First-principles data

Q: What does optB86b-vdW give for neutral antisite S on the Sn sublattice (S(Sn)) in TiSnS₄ (P-3m1, no. 164) (24-atom supercell, referenced to the pure elements) (remark: doubtful: it includes the strain energy of another functional's geometry)?
A: The defect formation enthalpy ΔHf is 2.29 eV.

Q: What does DFT-PBE give for Si₂CGe (I-42d, no. 122) (remark: doubtful: it includes the strain energy of another functional's geometry)?
A: The ΔHf is 0.13 eV/atom.

Q: What does PBEsol+D3(BJ) give for a (010)-oriented surface of Li₂Ga (Cmcm, no. 63) (t_film = 14.0 Å)?
A: The workfunction is 3.68 eV.

Task: estimate the AM05 result for SnGeTi₂O₈ (Pmmm, no. 47).
Answer: hole conductivity effective mass (directional harmonic mean) 1.669 mₑ

Task: estimate the DFT-PBE result for Ru at the Mo position (Ru(Mo)) in a sheet of ordered W₀.₅Mo₀.₅O₂ (sublattice concentration 1/6).
Answer: ionisation energy 6.14 eV

Q: What does DFT-PBEsol give for a (11-20)-oriented surface of ordered In₀.₅Ga₀.₅N (R-3m, no. 166) (t_film = 9.4 Å)?
A: The workfunction is 4.69 eV.

Task: estimate the hybrid DFT (HSE06) result for chalcopyrite copper aluminum diselenide (I-42d, no. 122).
Answer: calculated E_gap 2.11 eV
Experiment gives CuAlSe2 (I-42d) a band gap of 2.7 eV (chalcopyrite, direct).

Q: What does DFT-PBEsol give for SnC (tin carbide) (P3m1, no. 156)?
A: The electronic density of states near the Fermi level (within about 0.2 eV) is 0.113 states/eV per atom.

Q: What does DFT-PBE give for a (100)-oriented surface of Ni₂Cu₅ (C2/m, no. 12) (t_film = 12.3 Å) (remark: doubtful: it includes the strain energy of another functional's geometry)?
A: The surface energy per unit area is 2.12 J/m².

Task: estimate the rSCAN result for a (110)-oriented surface of bcc tantalum (t_film = 11.7 Å) (remark: doubtful: it includes the strain energy of another functional's geometry).
Answer: surface energy per unit area 2.48 J/m²
As measured, Ta (Im-3m) has a mean surface energy of 2.5 J/m² (solid at melting point).

Task: estimate the rev-vdW-DF2 result for a (11-20)-oriented surface of HfNbCN (R3m, no. 160) (t_film = 6.3 Å) (remark: doubtful).
Answer: electronic density of states near the Fermi level (within about 0.2 eV) 0.431 states/eV per atom

Task: estimate the PBE+D3(BJ) result for a slab cut parallel to the (110) plane of Na₂HgO₂ (~7 Å thick, outermost Hg replaced by Cu).
Answer: calculated E_gap 0.34 eV

Q: What does SCAN give for Bi substituting for W in WMoSe3Te (P3m1) (1 in 4) (remark: doubtful: it includes the strain energy of another functional's geometry)?
A: The energy of substitution is 4.41 eV.

Q: What does DFT (r2SCAN) give for Sb substituting for S (site 1 of 3) in CdBe3S3Se (P3m1) (1 in 12)?
A: The energy of substitution is 3.49 eV.

Task: estimate the DFT-PBE result for a neutral interstitial H atom (Hᵢ) in LiMg (Amm2, no. 38) (in-plane strain: -1.5% biaxial, plane: (10-10), cell size: 32 atoms, μ_Li at the Li-rich limit).
Answer: defect formation enthalpy ΔHf -0.33 eV

Q: What does DFT (r2SCAN) give for the (110) surface of zinc-blende GaAs (F-43m) (4.0 Å film)?
A: The E_vac − E_CBM is 3.59 eV.
In the lab, it shows an electron affinity of 4.07 eV (single crystal, (110) face, photoelectric threshold minus gap).

Q: What does SevenNet-0 (machine-learned potential) give for a (10-10)-oriented surface of L11 NiCu (R-3m, no. 166) (t_film = 3.6 Å)?
A: The surface energy per unit area is 1.82 J/m².

Q: What does DFT-PBE give for a (001)-oriented surface of Ni₃Sn₂Sb₂ (C2/m, no. 12) (t_film = 15.1 Å)?
A: The workfunction is 4.13 eV.

Q: What does rev-vdW-DF2 give for Ta₂Se (P4/nmm, no. 129) (remark: doubtful: it includes the strain energy of another functional's geometry)?
A: The ΔHf is -0.44 eV/atom.

Task: estimate the WC result for a freestanding sheet of Pt₃Te₂Se₄ (remark: doubtful: it includes the strain energy of another functional's geometry).
Answer: ΔHf -0.32 eV/atom

Task: estimate the DFT (r2SCAN) result for ScCoSi (Fmmm, no. 69).
Answer: electronic density of states near the Fermi level (within about 0.4 eV) 0.692 states/eV per atom

Q: What does DFT-PBEsol give for a (100)-oriented surface of WIrO₄ (Cmmm, no. 65) (t_film = 13.1 Å)?
A: The electronic density of states near the Fermi level (within about 0.2 eV) is 0.504 states/eV per atom.

Q: What does DFT (LDA) give for VS₂ (vanadium disulfide) (P-3m1, no. 164) (remark: doubtful: it includes the strain energy of another functional's geometry)?
A: The ΔHf is -1.07 eV/atom.

Task: estimate the rev-vdW-DF2 result for a neutral vacancy on the Mo sublattice (V(Mo)) in alpha-molybdenum ditelluride (tellurium-rich, 24 atoms/cell) (remark: doubtful).
Answer: defect formation enthalpy ΔHf 2.27 eV